hybrid DFT (HSE06) run on Sr10O(PO4)6 [P-6] finished: cell volume per atom = 15 Å³ per atom
DFT (r2SCAN) run on Dy2MgZrO6 [No. 14] finished: cell volume per atom = 12 Å³ per atom